DFT results

Task: estimate the revTPSS result for MnNiSeTe (space group P3m1) (remark: doubtful).
Answer: calculated electronic band gap 0.00 eV

Task: estimate the DFT-r2SCAN result for RuCoZnGe (space group F-43m).
Answer: calculated electronic band gap 0.00 eV